First-principles data

Bi2PbTiO6 (space group Pmm2)
functional: SCAN
electron band mass: 0.57 m_e

NbO6Pb2Sb (space group Amm2), +1.2% equibiaxial strain in (001)
functional: PBEsol
electron band mass: 0.61 m_e

BiGeSb3Te7 (space group P3m1)
functional: r²SCAN+rVV10
electron band mass: 0.20 m_e

alpha-cesium fluorosulfite, -2% equibiaxial strain in (001)
functional: WC
electron band mass: 3.57 m_e

strontium stannate (SrSnO3) (space group P4/mbm)
functional: LDA
electron band mass: 0.29 m_e

As3H2NaO9 (space group P-1), -1% equibiaxial strain in (001)
functional: PBEsol
electron band mass: 0.50 m_e

Ga3InP4 (space group R3m), +0.8% equibiaxial strain in (11-20)
functional: r²SCAN+rVV10
electron band mass: 0.14 m_e

zirconium germanate (ZrGeO4) (space group P-4m2)
functional: optB88-vdW
electron band mass: 0.26 m_e

AlIn3O6 (space group R3)
functional: optB86b-vdW
electron band mass: 0.20 m_e

AlBN2 (space group P-6m2), under 2 GPa pressure
functional: PBE+D3
electron band mass: 0.64 m_e

Ti3GeO8 (space group Pm), -1% uniaxial strain along [010]
functional: PBEsol
remark: doubtful
electron band mass: 1.76 m_e

scandium chloride (ScCl3) (space group R-3), +1.5% equibiaxial strain in (0001)
functional: LDA
remark: doubtful
electron band mass: 3.49 m_e

Mo3S4Se4W (space group Pm), -2% equibiaxial strain in (001)
functional: GFN1-xTB (tight binding)
remark: doubtful: it relaxed to a cell whose proportions differ from the given one's by over 8%
electron band mass: 0.98 m_e

tetragonal Ruddlesden-Popper Hf2O7Sr3
functional: r2SCAN
electron band mass: 0.52 m_e

Li2VNbO6 (space group R3)
functional: PBEsol
remark: doubtful
electron band mass: 2.01 m_e

Ba2O6TiZr (space group P4/mmm), +3% (110) biaxial strain, out-of-plane dimension fixed
functional: PBE
electron band mass: 0.71 m_e